Simulation summary

| compound | space group | case | method | remark | result |
|---|---|---|---|---|---|
| rhombohedral BaTiO3 | R3m | Hf on Ba's site | DD-RSH-CAM | this charge state isn't settled | distance from the Hf atom to its nearest neighbour, O (charge +2) 2.01 Å; displacement of the Hf atom from the lattice site (charge +2) 0.90 Å; distance from the Hf atom to its nearest neighbour, O (charge +1) 1.99 Å; displacement of the Hf atom from the lattice site (charge +1) 0.89 Å |
| Cu2O | Pn-3m | Hf on Cu's site | r2SCAN | - | distance from the Hf atom to its nearest neighbour, O (charge +3) 1.97 Å; displacement of the Hf atom from the lattice site (charge +3) 1.28 Å; distance from the Hf atom to its nearest neighbour, O (charge +1) 1.98 Å; displacement of the Hf atom from the lattice site (charge +1) 1.65 Å |
| ZnInGaO4 (IGZO) | R3m | Hf dopant on a Zn site | r2SCAN | - | distance from the Hf atom to its nearest neighbour, O (charge +2) 1.97 Å; displacement of the Hf atom from the lattice site (charge +2) 0.06 Å |
| Pb2ZrTiO6 (lead zirconate titanate 50/50) | R3m | Hf dopant on a Zr site | DD-RSH-CAM | this charge state isn't settled | distance from the Hf atom to its nearest neighbour, O (charge +4) 1.95 Å; displacement of the Hf atom from the lattice site (charge +4) 0.38 Å; distance from the Hf atom to its nearest neighbour, O (charge 0) 2.01 Å; displacement of the Hf atom from the lattice site (charge 0) 0.02 Å |
| rutile tin(IV) oxide | P4_2/mnm | Hf dopant on a Sn site | HSE06 | - | distance from the Hf atom to its nearest neighbour, O (charge 0) 2.09 Å; displacement of the Hf atom from the lattice site (charge 0) 0.00 Å |
| tetragonal lead titanium oxide | - | Hf dopant on a Ti site | HSE06 | - | distance from the Hf atom to its nearest neighbour, O (charge 0) 1.92 Å; displacement of the Hf atom from the lattice site (charge 0) 0.04 Å |
| wurtzite beryllium monoxide | P6_3mc | Hf dopant on a Be site | HSE06 | - | distance from the Hf atom to its nearest neighbour, O (charge +2) 1.91 Å; displacement of the Hf atom from the lattice site (charge +2) 0.15 Å; distance from the Hf atom to its nearest neighbour, O (charge +1) 1.93 Å; displacement of the Hf atom from the lattice site (charge +1) 0.25 Å; distance from the Hf atom to its nearest neighbour, O (charge 0) 2.02 Å; displacement of the Hf atom from the lattice site (charge 0) 0.32 Å |
| alpha-quartz silicon(IV) oxide | P3_221 | Hf dopant on a Si site | r2SCAN | - | distance from the Hf atom to its nearest neighbour, O (charge +1) 1.88 Å; displacement of the Hf atom from the lattice site (charge +1) 1.35 Å; distance from the Hf atom to its nearest neighbour, O (charge 0) 1.92 Å; displacement of the Hf atom from the lattice site (charge 0) 0.17 Å; distance from the Hf atom to its nearest neighbour, O (charge -2) 1.92 Å; displacement of the Hf atom from the lattice site (charge -2) 0.56 Å |